Simulation summary

| crystal | space group | system | functional | density of states within about 0.2 eV of the Fermi level [states/eV per atom] | spin polarisation near the Fermi level [%] | largest spin moment on one atom [μB] |
|---|---|---|---|---|---|---|
| Co2Ni2Cu | P-3m1 | (10-10) surface, 8.5 Å film | DFT-HSE06 | 0.244 | -9.97 | 2.222 |